Calculated properties

DFT (PBE) predicts that BaZnGe in P63/mmc has a calculated bandgap of 0.00 eV.
r2SCAN meta-GGA predicts that Cl6Co2Cs7F5 in No. 123 has a volume of 27.8 Å³ per atom.